Computed values

According to GGA-PBEsol, SiGeO₄ (Cc, no. 9) ((001) in-plane biaxial strain of -0.8%) has a strain energy of 0.398 meV atom⁻¹ and a mean in-plane normal stress in the tension-positive convention of -0.510 GPa. According to r²SCAN, Mg₂Cd₄S₃Se₃ (P3m1, no. 156) ((0001) in-plane biaxial strain of +2%) has a strain energy of 5.603 meV atom⁻¹ and a mean in-plane normal stress in the tension-positive convention of 1.680 GPa. At the LDA level, wurtzite CdS (+1% [0001] uniaxial strain) shows a strain energy of 0.541 meV atom⁻¹ and a uniaxial stress σ (positive in tension) of 0.718 GPa. At the BEEF-vdW level, Ga₄NP₂As (Cm, no. 8) ((001) in-plane biaxial strain of +2.4%) shows a strain energy of 10.08 meV atom⁻¹ and a mean in-plane normal stress in the tension-positive convention of 3.471 GPa.